Simulation summary

Task: estimate the DFT (r2SCAN) result for AlRuAs (space group P4/nmm).
Answer: resistivity at 300 K 46 μΩ cm

Q: What does DFT-PBEsol give for the zirconium aluminum carbide Zr2AlC (space group P63/mmc) (cell parameters taken from Ta2AlC)?
A: The resistivity at 300 K is 42 μΩ cm.